First-principles data

zinc blende aluminum monophosphide, substitutional Cu on the Al site, defect charge of -2
functional: r²SCAN + T-matrix
remark: not checked against measurements; the defect's scattering is probably a little low; a charged defect's resonance can depend on the cell's size
lowest phonon scattering resonance frequency (sharp or broad) from phase-shift analysis: 3.0 THz

4H-carborundum (space group P63mc), substitutional Nb on the C site, 4H, Nb_C(k), q = +1, Nb atom relaxed off-site
functional: PBEsol (partly with r²SCAN force constants) + T-matrix
remark: not checked against measurements; the defect's scattering is probably a little low; a charged defect's resonance can depend on the cell's size; from a small supercell, whose images affect the defect strongly
lowest phonon scattering resonance frequency (sharp or broad) from phase-shift analysis: 3.9 THz

alpha-aluminium oxide (space group R-3c), Cu in an interstitial position, q = +2, 1 unpaired spin
functional: PBEsol (partly with r²SCAN force constants) + T-matrix
remark: not checked against measurements; the defect's scattering is probably a little low; a charged defect's resonance can depend on the cell's size; leaves out scattering by the defect's spin or reorientation; sensitive to a small gap between the defect's levels
lowest phonon scattering resonance frequency (sharp or broad) from phase-shift analysis: 4.4 THz

diamond cubic elemental silicon (space group Fd-3m), Rh at a substitutional site, charge state q = 0, spin S = 1/2
functional: r²SCAN + T-matrix
remark: not checked against measurements; leaves out scattering by the defect's spin or reorientation; rough, as its electronic state depends on the k-points
lowest phonon scattering resonance frequency (sharp or broad) from phase-shift analysis: 1.9 THz

cubic diamond (carbon), Sb at a substitutional site, charge state q = 0, spin S = 1/2
functional: r²SCAN + T-matrix
remark: not checked against measurements; leaves out scattering by the defect's spin or reorientation; rough, as its electronic state depends on the k-points; the force constants are rough; sensitive to a small gap between the defect's levels
lowest phonon scattering resonance frequency (sharp or broad) from phase-shift analysis: 5.4 THz

MgO (space group Fm-3m), Sb on Mg's site, charge +3
functional: PBEsol (partly with r²SCAN force constants) + T-matrix
remark: not checked against measurements; the defect's scattering is probably a little low; a charged defect's resonance can depend on the cell's size
lowest phonon scattering resonance frequency (sharp or broad) from phase-shift analysis: 4.9 THz

cubic boron nitride, substitutional W on the B site, charge state +1, 2 unpaired electrons
functional: PBEsol (partly with r²SCAN force constants) + T-matrix
remark: not checked against measurements; the defect's scattering is probably a little low; a charged defect's resonance can depend on the cell's size; leaves out scattering by the defect's spin or reorientation; from a small supercell, whose images affect the defect strongly
lowest phonon scattering resonance frequency (sharp or broad) from phase-shift analysis: 3.2 THz

ZnInGaO4 (IGZO) (space group R3m), substitutional Fe on the In site, ordered cell, defect charge +1, 2S = 4
functional: HSE06 (partly with r²SCAN force constants) + T-matrix
remark: not checked against measurements; the defect's scattering is probably a little low; a charged defect's resonance can depend on the cell's size; leaves out scattering by the defect's spin or reorientation; the change in the bonds probably reaches beyond the atoms calculated; the real, disordered material conducts heat much less well
lowest phonon scattering resonance frequency (sharp or broad) from phase-shift analysis: 3.5 THz

zinc-blende GaP (space group F-43m), interstitial C, charge +1, 1 unpaired electron
functional: PBEsol (partly with r²SCAN force constants) + T-matrix
remark: not checked against measurements; the defect's scattering is probably a little low; a charged defect's resonance can depend on the cell's size; leaves out scattering by the defect's spin or reorientation; from a small supercell, whose images affect the defect strongly
lowest phonon scattering resonance frequency (sharp or broad) from phase-shift analysis: 2.1 THz

wurtzite zinc monoxide, N in an interstitial position, charge state +1, 2 unpaired electrons
functional: HSE06 (partly with r²SCAN force constants) + T-matrix
remark: not checked against measurements; the defect's scattering is probably a little low; a charged defect's resonance can depend on the cell's size; leaves out scattering by the defect's spin or reorientation; from a small supercell, whose images affect the defect strongly
lowest phonon scattering resonance frequency (sharp or broad) from phase-shift analysis: 2.6 THz

B3 aluminium antimonide, substitutional S on the Sb site, defect charge of +1
functional: PBEsol (partly with r²SCAN force constants) + T-matrix
remark: not checked against measurements; the defect's scattering is probably a little low; a charged defect's resonance can depend on the cell's size
lowest phonon scattering resonance frequency (sharp or broad) from phase-shift analysis: 2.8 THz

rutile tin(IV) oxide, substitutional Zr on the Sn site, zero net charge
functional: PBEsol (partly with r²SCAN force constants) + T-matrix
remark: not checked against measurements
lowest phonon scattering resonance frequency (sharp or broad) from phase-shift analysis: 2.5 THz

monoclinic gallia, substitutional C on the O site, threefold-coordinated O site (two tetrahedral Ga neighbors), +4 charge state, C relaxed off-site, resembling an interstitial-vacancy pair
functional: HSE06 (partly with r²SCAN force constants) + T-matrix
remark: not checked against measurements; the defect's scattering is probably a little low; a charged defect's resonance can depend on the cell's size; rough, as an atom is too loosely held to be harmonic
lowest phonon scattering resonance frequency (sharp or broad) from phase-shift analysis: 0.27 THz